Simulation summary

[DFT (r2SCAN)] Hf6MnIn2 (P-62m): volume dependence of the magnetic moment, ∂ln m/∂ln V = 3.48, bulk modulus of elasticity = 105 GPa
[DFT (r2SCAN)] Co-Ni-Ir compound Co₄Ni₇Ir (#2): volume dependence of the magnetic moment, ∂ln m/∂ln V = 0.66, bulk modulus of elasticity = 227 GPa
[DFT (r2SCAN)] strontium manganese copper arsenide (SrMnCuAs₂) (#119): volume dependence of the magnetic moment, ∂ln m/∂ln V = 0.28, bulk modulus of elasticity = 58.3 GPa
[DFT (r2SCAN)] V2Pd9Al (P4/mmm): volume dependence of the magnetic moment, ∂ln m/∂ln V = 1.86, bulk modulus of elasticity = 184 GPa
[r²SCAN+U] strontium nickel ruthenium oxide (Sr₂NiRuO₆) (#87): volume dependence of the magnetic moment, ∂ln m/∂ln V = 0.01, bulk modulus of elasticity = 152 GPa
[DFT (r2SCAN)] hafnium iron germanide (Hf₄Fe₇Ge₆) (#229): volume dependence of the magnetic moment, ∂ln m/∂ln V = 1.97, bulk modulus of elasticity = 130 GPa
[r²SCAN+U] manganese tantalum oxide (Mn₆TaO₁₂) (#148): volume dependence of the magnetic moment, ∂ln m/∂ln V = 0.21, bulk modulus of elasticity = 136 GPa
[DFT (r2SCAN)] Ti-V-Zn compound TiVZn₆ (#123): volume dependence of the magnetic moment, ∂ln m/∂ln V = 3.03, bulk modulus of elasticity = 107 GPa
[DFT (r2SCAN)] V2Ni2Rh (C2/m): volume dependence of the magnetic moment, ∂ln m/∂ln V = 2.43, bulk modulus of elasticity = 221 GPa
[DFT (r2SCAN)] manganese nickel phosphide (Mn₃Ni₂₀P₆) (#225): volume dependence of the magnetic moment, ∂ln m/∂ln V = 0.18, bulk modulus of elasticity = 199 GPa
[DFT (r2SCAN)] Fe-Ni-Cu compound FeNi₄Cu₃ (#139): volume dependence of the magnetic moment, ∂ln m/∂ln V = 0.63, bulk modulus of elasticity = 192 GPa
[DFT (r2SCAN)] Y-Co-Rh-Al compound Y₂CoRhAl (#44): volume dependence of the magnetic moment, ∂ln m/∂ln V = 5.68, bulk modulus of elasticity = 91.0 GPa
[DFT (r2SCAN)] lanthanum manganese rhodium germanide (LaMnRhGe₂) (#119): volume dependence of the magnetic moment, ∂ln m/∂ln V = 0.56, bulk modulus of elasticity = 107 GPa
[DFT (r2SCAN)] Y-Al compound Y₄Al₃ (#191): volume dependence of the magnetic moment, ∂ln m/∂ln V = 0.07, bulk modulus of elasticity = 62.2 GPa
[DFT (r2SCAN)] La-Mn-Co compound LaMnCo₂ (#166): volume dependence of the magnetic moment, ∂ln m/∂ln V = 0.82, bulk modulus of elasticity = 67.6 GPa
[r²SCAN+U] Cr₂Mn₃O₂₄P₆Sn (#1): volume dependence of the magnetic moment, ∂ln m/∂ln V = 0.22, bulk modulus of elasticity = 137 GPa
[DFT (r2SCAN)] Zr-Ni-Pt compound ZrNi₄Pt (#216): volume dependence of the magnetic moment, ∂ln m/∂ln V = 1.99, bulk modulus of elasticity = 216 GPa
[DFT (r2SCAN)] C15 Co₂Sc: volume dependence of the magnetic moment, ∂ln m/∂ln V = 1.33, bulk modulus of elasticity = 140 GPa
[DFT (r2SCAN)] Sr-Mn-Rh compound Sr₂MnRh₂ (#71): volume dependence of the magnetic moment, ∂ln m/∂ln V = 0.25, bulk modulus of elasticity = 62.0 GPa
[r²SCAN+U] CrMoO4 (I41md): volume dependence of the magnetic moment, ∂ln m/∂ln V = 0.22, bulk modulus of elasticity = 227 GPa
[DFT (r2SCAN)] Cu3Se2 (P-421m): volume dependence of the magnetic moment, ∂ln m/∂ln V = 1.68, bulk modulus of elasticity = 82.1 GPa
[DFT (r2SCAN)] Sr11In3Ga4 (Fm-3m): volume dependence of the magnetic moment, ∂ln m/∂ln V = 1.52, bulk modulus of elasticity = 26.4 GPa
[DFT (r2SCAN)] Cr-Pt-In compound CrPt₆In (#123): volume dependence of the magnetic moment, ∂ln m/∂ln V = 0.96, bulk modulus of elasticity = 227 GPa
[DFT (r2SCAN)] Ti-Pt-Ga compound Ti₅Pt₄Ga (#123): volume dependence of the magnetic moment, ∂ln m/∂ln V = 1.05, bulk modulus of elasticity = 183 GPa
[DFT (r2SCAN)] ordered Zr₀.₂₅Ti₀.₇₅V₂ (#8): volume dependence of the magnetic moment, ∂ln m/∂ln V = 7.72, bulk modulus of elasticity = 98.9 GPa
[DFT (r2SCAN)] Ni-Pd compound Ni₃Pd (#139): volume dependence of the magnetic moment, ∂ln m/∂ln V = 0.55, bulk modulus of elasticity = 205 GPa
[DFT (r2SCAN)] V-Mn-Fe-Al compound VMnFeAl (#216): volume dependence of the magnetic moment, ∂ln m/∂ln V = 1.17, bulk modulus of elasticity = 114 GPa
[DFT (r2SCAN)] Ni-Cu compound Ni₃Cu (#187): volume dependence of the magnetic moment, ∂ln m/∂ln V = 1.44, bulk modulus of elasticity = 194 GPa
[DFT (r2SCAN)] Co3Ni8 (C2/m): volume dependence of the magnetic moment, ∂ln m/∂ln V = 0.53, bulk modulus of elasticity = 220 GPa
[DFT (r2SCAN)] V-Ni-Pd compound VNi₄Pd₃ (#139): volume dependence of the magnetic moment, ∂ln m/∂ln V = 16.3, bulk modulus of elasticity = 193 GPa
[DFT (r2SCAN)] V3Se4 (C2/m): volume dependence of the magnetic moment, ∂ln m/∂ln V = 0.53, bulk modulus of elasticity = 71.0 GPa
[DFT (r2SCAN)] Co2Ni3Cu (P4/mmm): volume dependence of the magnetic moment, ∂ln m/∂ln V = 0.52, bulk modulus of elasticity = 211 GPa